Calculations on an Al atom (bonded to 4 O at 1.79 to 1.99 Å and 1 N at 1.99 Å; 1.0 Å into the amorphous Al2SiO5 from the interface at the N face (000-1) of GaN) in a stack of Al2SiO5 on GaN(0001) with HSE06 ΔSCF (remark: atoms' shifts narrowly missed their lab check; one small model of the interface; the frozen core made Al's shifts 12% off in test molecules) yield a ΔEB(Al 2p) referenced to the average line position inside the a-Al2SiO5 layer of -0.88 eV.
With r2SCAN+rVV10, we obtain for an unsupported 5-cation-layer (111) slab cleaved from ferroelectric o-ZrO2 (Pca21) (polar axis c, with 4 H2O taken up on each face and 1 × (H⁺ taken off on the positive face and H⁺ added on the negative face) per 46 Å² cell) (remark: not checked against measurements) an interlayer spacing between cation layers 1 and 2 (numbered from the positively polarized surface) of 2.949 Å, an interlayer spacing between cation layers 2 and 3 (numbered from the positively polarized surface) of 2.960 Å, an interlayer spacing between cation layers 3 and 4 (numbered from the positively polarized surface) of 2.964 Å and an interlayer spacing between cation layers 4 and 5 (numbered from the positively polarized surface) of 2.957 Å.
With LAK on r2SCAN geometries, we obtain for a Ga atom (neighbours O at 1.81, 1.85 and 1.88 Å; nearest metal Ga at 2.55 Å; 1.89 Å from the defect) with the most spin in its sphere at an O vacancy (charge +1; the missing O was bonded to 3 Ga; nearest metals Ga at 1.9 Å, Ga at 1.9 Å, Ga at 2.2 Å, Ga at 2.9 Å and Zn at 3.4 Å) in amorphous InGaZnO4 (cooled at 3 K/ps) (remark: not checked against measurements; a learned potential made the glass; the isotropic part lacks core polarization; this form is never the stable one in HSE06) an isotropic hyperfine coupling a_iso of gallium-69 of 1427 MHz, a ⁶⁹Ga principal hyperfine coupling (smallest in magnitude) of 1339 MHz, a ⁶⁹Ga hyperfine tensor eigenvalue of second-largest magnitude of 1343 MHz and a principal value of A(⁶⁹Ga) with the largest magnitude of 1599 MHz.
With DFT (r2SCAN), we obtain for an In atom (bonded to 5 O; 3.77 Å from the defect) at an O vacancy (charge +2; the missing O was bonded to 1 Ga and 2 Zn; nearest metals Zn at 1.9 Å, Zn at 2.1 Å, Ga at 2.6 Å, Ga at 3.1 Å and Zn at 3.2 Å) in amorphous In-Ga-Zn oxide (In:Ga:Zn = 1:1:2) (remark: such values missed their lab check, which had only other elements; a learned potential made the glass) a ¹¹⁵In nuclear quadrupole coupling constant (C_Q) of -219 MHz and an electric-field-gradient (EFG) asymmetry η of 0.26.
With optB88-vdW//rev-vdW-DF2, we obtain for SiH4(a) → SiH3(a) + H(a) on Si-terminated t-MoSi2(112) predosed to a coverage of 7.3 O atoms/nm² (1.24 nm² cell) (remark: not checked against measurements; the surface itself rearranges; the layer rearranges into a lower form than its reference; the layer has a lower arrangement that the search missed; may include a further rebuilding of the surface) a reaction energy E_rxn, non-interacting separate adsorbates of -1.14 eV.
Calculations on the reaction Si-H* + BCl3 → Si-BCl2* + HCl (ligand exchange on a hydrogen-ended surface) on Si(100)-(2×1)-H with singly H-terminated dimer atoms (1.18 nm² cell) with ωB97M-V//r2SCAN+rVV10 with a CCSD(T) cluster correction (remark: not checked against measurements) yield an activation barrier relative to the adsorbed state of 1.72 eV, an ETS relative to separated reactants of 1.40 eV, an activation energy of the reverse reaction starting from the adsorbed products of 1.09 eV and an overall energy barrier including desorption (largest rise from any state to a later one) of 1.72 eV.
Calculations on interstitial hydrogen in amorphous indium gallium zinc oxide (In:Ga:Zn = 2:3:1) (mean over sites) with HISS + transition-state theory with r2SCAN prefactors (remark: a learned potential made the glass; not checked against measurements; in r2SCAN it would probably ionise first at some sites) yield a log₁₀ Γ (Γ in s⁻¹), minimum-barrier H hop between metal sites, charge -1, T = 100 °C of -0.5, a log₁₀ Γ (Γ in s⁻¹), minimum-barrier H hop between metal sites, charge -1, T = 250 °C of 3.4 and a log₁₀ Γ (Γ in s⁻¹), minimum-barrier H hop between metal sites, charge -1, T = 400 °C of 5.6.
Calculations on the reaction O-H* + HfCpCl3 → O-HfCl3* + CpH (HfCpCl3 = trichloro(cyclopentadienyl)hafnium) on Cu2O(100) with 5.6 bridging OH per nm² (a model of copper's native oxide) (1.43 nm² cell) with r2SCAN+rVV10 (remark: this method missed its lab check on barriers) yield an ETS relative to the separated reactants of -0.45 eV.
With ωB97M-V//r2SCAN+rVV10, we obtain for the reaction Hf(Me2amd)2* + F* + H(Me2amd)(g) → Hf(Me2amd)3* + HF(g) (Me2amd = N,N'-dimethylacetamidinate) at a top Hf atom (originally bonded to already come out onto the surface, 6.3 Å from its site, and has 6 F) on fluorinated monoclinic HfO2(-111), with 18.3 F per nm² (in a rebuilt form of the surface, 1.31 nm² cell) (remark: not checked against measurements; includes a rearrangement of the surface; the surface has many rebuilt forms, and lower ones may exist; the surface is metastable, as it has a lower form) a ΔE of ligand uptake of 0.33 eV.
With transition-state theory on optB88-vdW//r2SCAN+rVV10 (no better than guessing on published processes), we obtain for the initial uptake of SiH2I2 after the inhibitor (dimethylamino)trimethylsilane (100 Pa; a layer with a one-molecule gap in each cell wherever it stays) on bare W(110) versus amorphous Si3N4 with surface densities of 4.3 nm⁻² NH2 and 4.3 nm⁻² NH (precursor at 10 Pa) (remark: r2SCAN+rVV10 missed its lab check on sticking probabilities; first steps on ideal surfaces, not a film's selectivity; one patch of a glass that a learned potential made; the slab has a lower form; this approach missed its lab check on selectivity; uptake on W(110) may be too high) a log10 of the ratio of the uptake rate on W(110) to that on Si3N4 at 250 °C of 1.0, a log10 of the ratio of the uptake rate on W(110) to that on Si3N4 at 400 °C of 2.1 and a log10 of the ratio of the uptake rate on W(110) to that on Si3N4 at 550 °C of 2.7.
Calculations on the first intermediate in the aqueous cleavage of the Si-O bond of Si-OH at a corner of the cage Si4O6, whose other corners bear H (a cluster model of SiO2) by HF (3 further explicit waters, etchant at 1 mol/L, associative path; at this point: adduct) with B3LYP-D4/C-PCM yield an interatomic distance r(Si-O) for the bond to the departing group of 1.687 Å, a Si–F bond distance (new bond) of 1.714 Å and an angle between the newly formed bond and the leaving-group bond of 86 deg.
Calculations on the Cu monomer on Ru(0001) with a quarter of the first-layer atoms replaced by Bi with DFT (PBEsol) (remark: the clean slab's structure differs between functionals; the added element's arrangement is assumed) yield an energy change on exchange with a top-layer atom of -1.007 eV.
With HSE06-D3(BJ)//r2SCAN+rVV10, we obtain for the reaction N-H* + MoO2Br2 → N-MoO2Br* + HBr on amorphous Si3N4 with 4.3 NH2 and 4.3 NH per nm² (1.16 nm² cell) (remark: not checked against measurements; its edge-sharing tetrahedra may be unusually reactive; one patch of a glass that a learned potential made; the adsorbed by-product has given its proton to another atom; the slab has a lower form) an energy change of reaction from isolated reactants to adsorbed products of -1.82 eV and a desorption energy E_des of the gas-phase product of 1.48 eV.
Calculations on the reaction Ta-O + H2O → Ta-OH + H-O of one molecule with one Ta-O bond in a-Ta2O5 (at one 2.07 Å bond picked as typical, with the attacked Ta bonded to 6 O, and the leaving O to 3 Ta at angles of 106° and 106° to the bond, with the molecule beside it, before it reacts) with r2SCAN+rVV10 (remark: a learned potential made the glass; other bonds change too) yield a q_Bader(attacked Ta) of 2.96 e, a leaving O Bader charge of -1.24 e, a partial charge (Bader) on the molecule's O of -1.33 e and a QTAIM charge of the transferred H atom of 0.66 e.
Calculations on gaseous MoF2(NH2) (name: amidodifluoromolybdenum) with ωB97M-V//ωB97X-D3(BJ) yield an energy of the relaxed cation relative to the cation at the neutral geometry of -0.49 eV.
Calculations on an As vacancy near where Al2O3 meets the cation-terminated (001) face of In0.5Ga0.5As (1.9 Å into the In0.5Ga0.5As from interface 2, the lower cation-terminated (001) face of In0.5Ga0.5As against Al2O3, at a site bonded to 2 Ga + 2 In) with TASK (remark: one site in one model; includes a wider rearrangement of the stack; the same calculation in HSE06 missed its lab check) yield a defect effective U parameter centered on charge state 0 of -0.02 eV and a defect effective U parameter centered on charge state -1 of 0.97 eV.
With harmonic transition-state theory on r2SCAN+rVV10//rev-vdW-DF2, we obtain for SiHOC(CH3)(CHC(CH3)(O))* → SiH* + acac* on Ni(111) (acac: acetylacetonate) (remark: the same calculation in rev-vdW-DF2 missed its lab check on barriers) a log10 of the forward rate constant in s⁻¹ at 200 °C of 5.5, a log10 of the forward rate constant in s⁻¹ at 300 °C of 6.8, a log10 of the forward rate constant in s⁻¹ at 400 °C of 7.8 and a lg(k_rev/s⁻¹) at 300 °C, site-normalised, unit coverages of 9.4.
With ωB97M-V//r2SCAN+rVV10, we obtain for the reaction O-SiHCl2* + H2O → O-SiHCl(OH)* + HCl (co-reactant's ligand exchange; following O-H* + SiHCl3 → O-SiHCl2* + HCl; the grafted Si is bonded to one O of the surface) on amorphous SiO2 with a surface OH concentration of 4.1 per nm² (1.45 nm² cell) (remark: not checked against measurements; one patch of a glass that a learned potential made) an adsorption energy of the reactant before it reacts (negative values mean binding) of -0.52 eV, a reaction energy from separated reactants to separated products of -0.22 eV, a reaction energy for the lowest-energy site found, between separated reactants and separated products of -0.27 eV, a reaction energy excluding product desorption (separated reactants to adsorbed products) of -0.56 eV and a desorption energy E_des (gaseous product) of 0.35 eV.
Calculations on the gas-phase reaction SiH2(NHtBu)2 + H2O → SiH(NHtBu)2(OH) + H2 with PBE0-D3(BJ) yield a magnitude of the imaginary vibrational frequency at the first-order saddle point of 1074 cm⁻¹, a dTS(O-H), breaking bond of 1.133 Å, a dTS(Si-H), breaking bond of 1.774 Å, a forming H-H bond length in the transition state of 1.140 Å and an interatomic distance between silicon and oxygen in the transition state, for the bond that forms of 1.880 Å.
With DFT (r2SCAN), we obtain for an In atom (bonded to 6 O; 2.70 Å from the defect) at an O vacancy holding two H (charge +2; as one H on metal and a hydroxyl; the missing O was bonded to 2 In, 1 Ga and 1 Zn; nearest metals Ga at 1.9 Å, Zn at 2.4 Å, In at 2.7 Å, In at 3.0 Å and In at 3.7 Å) in amorphous InGaZnO_x (In/Ga/Zn molar ratio 3/2/1) (remark: not checked against measurements; a learned potential made the glass; without the cell's charged background, about 0.2 eV higher per unit of positive charge; with the core hole its sign may differ) an In 1s binding energy shift in the initial-state approximation, relative to the In mean in the pristine film of 0.04 eV and an initial-state chemical shift of the In 1s XPS binding energy from the same atom's defect-free value of 0.29 eV.
Calculations on N on Se's site in free-standing monolayer InSe with dielectric-dependent range-separated hybrid r2SCAN (remark: such values missed their lab check) yield a (+1/0) thermodynamic transition level above the valence band edge of 0.47 eV, a (+1/0) thermodynamic transition level below the conduction band edge of 2.70 eV, a (+1/0) transition level referenced to vacuum of -6.47 eV, a (0/-1) thermodynamic transition level above the valence band edge of 1.84 eV, a (0/-1) thermodynamic transition level below the conduction band edge of 1.34 eV and a (0/-1) transition level referenced to vacuum of -5.11 eV.
With DFT (r2SCAN), we obtain for an O atom (neighbours Ga at 1.90 Å (which has 4 O), Zn at 1.96 Å (4 O), In at 2.13 Å (5 O), Zn at 2.14 Å (4 O); 2.1 Å from the defect) at an O vacancy (charge +2; the missing O was bonded to 1 Ga and 2 Zn; nearest metals Zn at 2.0 Å, Ga at 2.1 Å, Zn at 2.3 Å, In at 3.5 Å and Ga at 3.6 Å) in amorphous InGaZnO_x (In/Ga/Zn molar ratio 4/2/3) (remark: such values missed their lab check; a learned potential made the glass) a ¹⁷O quadrupole coupling C_Q (eQV_zz/h) of 1.99 MHz and an electric-field-gradient (EFG) asymmetry η of 0.38.
Calculations on Hf on Ge's site in rutile GeO2 (P42/mnm) with DFT (r2SCAN) yield a Bader charge of the Hf atom in charge state 0 of 2.75 e.
With ωB97M-V//ωB97X-D3(BJ), we obtain for the gas-phase dissociation RhCp(CNMe)⁺ → Rh(CNMe) + Cp⁺ (CNMe: methyl isocyanide) (remark: not checked against measurements) an E_diss at 0 K of 5.38 eV.